{"compound": "β-Si3N4(0001) slab capped with 6.0 NH2/nm² and 6.0 NH/nm²", "system": "etch step (*N)2(*NH)Si(OCH3) + HF(g) + H2O(g) → (*N)2(*NH)SiF + CH3OH(g) + H2O(g) (HF replacing OCH3, with H2O as the proton's relay), lateral cell size: 1.50 nm²", "method": "HSE06-D3(BJ)//r2SCAN+rVV10", "lowest unoccupied energy level of the slab relative to vacuum after the reaction step and removal of any gaseous product [eV]": -0.74}
{"compound": "hydrogen-terminated silicon (111) with one Si-H bond per top-layer atom", "system": "etch step (*Si)SiI3 → *SiI + SiI2(g) (SiI2 leaving), lateral cell size: 1.15 nm²", "method": "r2SCAN+rVV10", "remark": "its k-points omit Γ, so the gap may be too wide", "lowest unoccupied energy level of the slab relative to vacuum after the reaction step and removal of any gaseous product [eV]": -3.79}
{"compound": "amorphous SiO2 with 4.1 F per nm²", "system": "etch step (*O)SiF3 + H2O(g) → *OH + SiF3(OH)(g) (H2O breaking the last Si-O back bond; once the site has reacted with 1 HF), at the Si that starts bonded to F at 1.56, F at 1.57, F at 1.57 and O at 1.61 Å, whose 1.61 Å bond breaks, 1.45 nm² cell", "method": "HSE06-D3(BJ)//r2SCAN+rVV10", "remark": "one edge is a state of the slab's back; one patch of a glass that a learned potential made; one site of one small amorphous model; the surface is metastable, as it has a lower form", "lowest unoccupied energy level of the slab relative to vacuum after the reaction step and removal of any gaseous product [eV]": -1.80}
{"compound": "hydrogen-terminated Si(001)-2×1 surface", "system": "reaction GeH3SiH3(g) + H* → SiH3* + GeH4(g) (exchange with a surface group; the two bonds swap partners) at a surface Ge atom next to Ge, computational cell spanning 2.36 nm^2", "method": "HSE06-D3(BJ)//r2SCAN+rVV10", "remark": "its k-points omit Γ, so the gap may be too wide", "slab LUMO energy relative to vacuum after the reaction step (any gaseous product removed) [eV]": -3.19}
{"compound": "dimerized Ge(100)-(2×1) with one terminal Ge-H bond per dimer atom", "system": "etch step (*Ge)2(*GeH)GeF + HF(g) + H2O(g) → (*Ge)(*GeH)GeF2 + *GeH + H2O(g) (HF breaking the Ge-Ge back bond, with H2O as the proton's relay), lateral cell size: 1.28 nm²", "method": "r2SCAN+rVV10", "remark": "its k-points omit Γ, so the gap may be too wide", "lowest unoccupied energy level of the slab relative to vacuum after the reaction step and removal of any gaseous product [eV]": -4.05}
{"compound": "otherwise H-covered 4H-SiC(000-1)", "system": "reaction H(g) + CH3* → CH4(g) (abstraction by a radical) at a surface C atom, a neighbouring C bears H, 0.98 nm² cell", "method": "HSE06-D3(BJ)//r2SCAN+rVV10", "remark": "its k-points omit Γ, so the gap may be too wide", "slab LUMO energy relative to vacuum after the reaction step (any gaseous product removed) [eV]": -2.71}